Simulation summary

4H-SiC (space group P63mc), Ga on Si's site next to a vacancy of C, 4H polytype, charge +1, on the C site with 4 Si at 1.89 Å and the Si site with 4 C at 1.89 to 1.90 Å | r2SCAN (remark: such values missed their lab check) | average change in carbon 1s binding energy from its perfect-crystal value for 3 atoms 2.4 Å from the defect center (initial-state approximation): 0.15 eV | average change in carbon 1s binding energy from its perfect-crystal value for 4 atoms 3.2 Å from the defect center (initial-state approximation): 0.69 eV | average change in carbon 1s binding energy from its perfect-crystal value for 3 atoms 3.9 Å from the defect center (initial-state approximation): 0.68 eV
C (space group Fd-3m), Mn on C's site, charge -1 | r2SCAN (remark: such values missed their lab check; one k-point can split like atoms by about 0.3 eV) | average change in carbon 1s binding energy from its perfect-crystal value for 4 atoms 1.7 Å from the defect center (initial-state approximation): -2.69 eV | average change in carbon 1s binding energy from its perfect-crystal value for 12 atoms 2.6 Å from the defect center (initial-state approximation): -0.93 eV